Simulation summary

Q: What does HSE give for Ga_{B} in platinum monoboride (PtB) (space group R-3m, rhombohedral) (substituted fraction x = 1/14)?
A: The substitutional energy is 0.83 eV.